First-principles data

| Compound | Space group | Case | experiment | Method | Remark | Result |
|---|---|---|---|---|---|---|
| an isolated pair of neutral Be and Au atoms | - | lowest electronic state found, relative to the separate atoms | - | scalar-relativistic ωB97M-V | not checked against measurements | E_int at R = 1.6 Å 0.368 eV; E_int at R = 1.8 Å -1.375 eV |
| clean C54-TiSi2(001) | - | reaction [C4H7O]* + Hf(NMe2)4 → NMe2* + [C4H7O]Hf(NMe2)3* (Hf(NMe2)4 = tetrakis(dimethylamido)hafnium) at a full inhibitor layer of butanal (bound by butanal → C4H7O* + H*; 3.8 per nm²), less one molecule per cell,, supercell area of 1.57 nm² | - | rev-vdW-DF2//r2SCAN+rVV10 | not checked against measurements; an unconfirmed saddle; the slab has a lower form | apparent barrier (transition state vs. separated reactants) 0.18 eV; activation energy from the adsorbed state 1.08 eV |
| gas-phase dissociation NMe3 → CH2NMe2 + H | - | parent molecule: trimethylamine | - | CCSD(T)//ωB97X-D3(BJ) | not checked against measurements | BDE at 0 K 3.92 eV |
| NbSi2 | P6422 | (11-21) surface, outer planes as cut: NbSi/Si/Si/NbSi at depths of 0.0/0.1/1.5/1.6 Å | NbSi2 (P6222): work function 4.34 eV | rev-vdW-DF2 | not checked against measurements | electron work function 4.4 eV |